| Formula | Space group | Case | lab value | Functional | Remark | Result |
|---|---|---|---|---|---|---|
| Y3NiAg2 | P4/mmm | - | - | M11-L | - | electronic density of states near the Fermi level (within about 0.2 eV) 0.783 states/eV per atom |
| TaMo8 | I4/mmm | at 6 GPa | - | TASK | doubtful: the k-mesh, or the interpolation on it, may be too coarse | electronic density of states near the Fermi level (within about 0.2 eV) 0.492 states/eV per atom |
| iron nickel telluride (FeNiTe) | P-3m1, No. 164 | - | - | LDA (VWN) | - | electronic density of states near the Fermi level (within about 0.2 eV) 0.757 states/eV per atom; electron spin polarization in an energy window around EF -12.88 %; maximum site-projected spin moment 2.348 μ_B |
| inverse Heusler CoFe2Si | - | biaxial ε∥ = +1%, (001) plane | - | HSE06 | doubtful: the run may have ended in a false, metastable or unconverged electronic or spin state | electronic density of states near the Fermi level (within about 0.2 eV) 0.442 states/eV per atom; electron spin polarization in an energy window around EF -41.19 %; maximum site-projected spin moment 3.010 μ_B |
| Sc2Bi2TeSe | P4mm | +1% biaxial strain in the (100) plane | - | r2SCAN | - | electronic density of states near the Fermi level (within about 0.2 eV) 0.131 states/eV per atom; strain energy per atom 1.522 meV atom⁻¹; mean in-plane normal stress in the tension-positive convention 0.962 GPa |
| cerium ruthenium aluminum carbide (Ce2Ru2Al2C) | C2/m, No. 12 | -1% uniaxial deformation along [100] | - | r2SCAN | doubtful: the cells may be in different spin or electronic states, so their differences needn't come from the stated change | electronic density of states near the Fermi level (within about 0.2 eV) 1.099 states/eV per atom; electron spin polarization in an energy window around EF 50.39 %; maximum site-projected spin moment 0.710 μ_B |
| Zr-Mo compound Zr5Mo2 | I4/mmm, No. 139 | lattice parameters set to Nb5Mo2 values | - | optB88-vdW | - | electronic density of states near the Fermi level (within about 0.2 eV) 1.341 states/eV per atom |
| Mn-Ni-Al compound Mn2NiAl3 | P4/mmm, No. 123 | - | - | PBEsol | - | electronic density of states near the Fermi level (within about 0.2 eV) 0.498 states/eV per atom; electron spin polarization in an energy window around EF -29.76 %; maximum site-projected spin moment 2.129 μ_B; spin-orbit-induced magnetic anisotropy energy (positive for an easy axis) 0.118 meV atom⁻¹; uniaxial magnetocrystalline anisotropy constant Ku (positive for easy axis) 1.533 MJ/m³; atomic orbital magnetic moment (most magnetic element) 0.029 μ_B |
| rubidium indium titanium chloride (RbIn2TiCl6) | R3, No. 146 | biaxial ε∥ = +1.5%, (0001) plane | - | WC | - | electronic density of states near the Fermi level (within about 0.2 eV) 0.693 states/eV per atom; electron spin polarization in an energy window around EF 100 %; maximum site-projected spin moment 0.773 μ_B |
| C5Si2Ti2W | R3m, No. 160 | pressurized to 10 GPa | - | r2SCAN | - | electronic density of states near the Fermi level (within about 0.2 eV) 0.317 states/eV per atom |
| Mg-Co-Sn compound Mg2CoSn | P6_3/mmc, No. 194 | biaxial ε∥ = +0.5%, (0001) plane | - | LDA | - | electronic density of states near the Fermi level (within about 0.2 eV) 0.586 states/eV per atom |
| cesium iridium bromide (Cs2IrBr5) | P4/mmm, No. 123 | - | - | r2SCAN | doubtful: the cells may be in different spin or electronic states, so their differences needn't come from the stated change | electronic density of states near the Fermi level (within about 0.2 eV) 0.653 states/eV per atom |
| CsCl-type MnPd | - | biaxial ε∥ = +2.4%, (001) plane | unstrained MnPd (CuAuI type, P4/mmm): ordered moment = 4.4 μB (for Mn, 298 K, neutron diffraction) | PBEsol | not the ground state | electronic density of states near the Fermi level (within about 0.2 eV) 0.475 states/eV per atom; average Fermi velocity 5.694 10⁵ m/s; electron spin polarization in an energy window around EF -44.65 %; maximum site-projected spin moment 3.893 μ_B; spin-orbit-induced magnetic anisotropy energy (positive for an easy axis) 0.046 meV atom⁻¹; uniaxial magnetocrystalline anisotropy constant Ku (positive for easy axis) 0.503 MJ/m³ |
| BaCaNbO6Ta | F-43m, No. 216 | lattice parameters set to BaSrTaNbO6 values | - | HSE06 | - | electronic density of states near the Fermi level (within about 0.2 eV) 0.233 states/eV per atom |
| Ag2CuSnSe4 | I-4 | - | - | HSE06 | - | electronic density of states near the Fermi level (within about 0.2 eV) 0.514 states/eV per atom |
| face-centered cubic Ru | - | biaxial ε∥ = +0.5%, (111) plane | - | r2SCAN | - | electronic density of states near the Fermi level (within about 0.2 eV) 1.046 states/eV per atom; average Fermi velocity 7.030 10⁵ m/s; strain energy per atom 1.520 meV atom⁻¹; mean in-plane normal stress in the tension-positive convention 3.558 GPa |
| zinc lead arsenide (Zn2PbAs3) | Cm, No. 8 | - | - | PBEsol | doubtful: it relaxed to a cell whose proportions differ from the given one's by over 8% | electronic density of states near the Fermi level (within about 0.2 eV) 0.388 states/eV per atom |
| magnesium lanthanum iron antimonide (MgLaFe2Sb2) | P-3m1, No. 164 | - | - | r2SCAN | - | electronic density of states near the Fermi level (within about 0.2 eV) 0.518 states/eV per atom; electron spin polarization in an energy window around EF -89.15 %; maximum site-projected spin moment 2.679 μ_B |
| Mn-Pt compound MnPt7 | I4/mmm, No. 139 | lattice parameters set to TiPt7 values | - | PBEsol | - | electronic density of states near the Fermi level (within about 0.2 eV) 1.100 states/eV per atom; electron spin polarization in an energy window around EF 22.86 %; maximum site-projected spin moment 3.668 μ_B |
| Ir-Pt-Al compound Ir2PtAl3 | P4/mmm, No. 123 | - | - | HSE06 | - | electronic density of states near the Fermi level (within about 0.2 eV) 0.151 states/eV per atom |
| titanium zirconium tantalum selenide (TiZrTaSe6) | P3m1, No. 156 | biaxial ε∥ = -1.5%, (0001) plane | - | LDA | - | electronic density of states near the Fermi level (within about 0.2 eV) 0.408 states/eV per atom |
| platinum silicide (PtSi) | C2/m, No. 12 | - | - | r²SCAN+SOC | - | electronic density of states near the Fermi level (within about 0.2 eV) 0.277 states/eV per atom |
| TaAu6Ni2 | C2/m | on the lattice of TaPt6Ni2 | - | PBEsol | - | electronic density of states near the Fermi level (within about 0.2 eV) 0.363 states/eV per atom |
| Se2SnTe2Zr | C2/m, No. 12 | - | - | HSE06+D3(BJ) | - | electronic density of states near the Fermi level (within about 0.2 eV) 0.294 states/eV per atom |
| Pt-Pb compound Pt7Pb | Fm-3m, No. 225 | - | - | vdW-DF | doubtful: the average over energy may be far from the value at the Fermi level itself, and can even change the other way | electronic density of states near the Fermi level (within about 0.2 eV) 1.164 states/eV per atom |
| Ag-In-Sn compound AgInSn5 | P4/mmm, No. 123 | - | - | LDA | - | electronic density of states near the Fermi level (within about 0.2 eV) 0.521 states/eV per atom |
| niobium selenide (Nb2Se) | P4/nmm, No. 129 | biaxial ε∥ = +1%, (001) plane | - | GFN1-xTB (tight binding) | doubtful: it relaxed to a cell whose proportions differ from the given one's by over 8% | electronic density of states near the Fermi level (within about 0.2 eV) 1.347 states/eV per atom; strain energy per atom 1.784 meV atom⁻¹; mean in-plane normal stress in the tension-positive convention 1.329 GPa |
| Hf-Mo-Nb compound HfMoNb | P3m1, No. 156 | - | - | MS2 | - | electronic density of states near the Fermi level (within about 0.2 eV) 1.008 states/eV per atom; average Fermi velocity 3.918 10⁵ m/s |
| Ti-Ni compound TiNi7 | P-6m2, No. 187 | - | - | r2SCAN | - | electronic density of states near the Fermi level (within about 0.2 eV) 1.328 states/eV per atom; electron spin polarization in an energy window around EF -71.69 %; Hill shear modulus 74.40 GPa; Young's modulus (Voigt–Reuss–Hill average) 199.8 GPa; single-crystal elastic constant C11 321.3 GPa; single-crystal elastic constant C12 166.8 GPa |
| Mn-Pt-Al compound MnPt2Al4 | R-3m, No. 166 | - | - | r²SCAN+rVV10 | - | electronic density of states near the Fermi level (within about 0.2 eV) 0.278 states/eV per atom; electron spin polarization in an energy window around EF 32.70 %; maximum site-projected spin moment 3.672 μ_B |
| S4SeSn3Te | P3m1, No. 156 | - | - | LAK | - | electronic density of states near the Fermi level (within about 0.2 eV) 0.151 states/eV per atom |
| Co-Pd-Ni compound Co2Pd2Ni3 | R3m, No. 160 | - | - | PBEsol | - | electronic density of states near the Fermi level (within about 0.2 eV) 1.302 states/eV per atom; electron spin polarization in an energy window around EF -68.20 %; maximum site-projected spin moment 1.813 μ_B |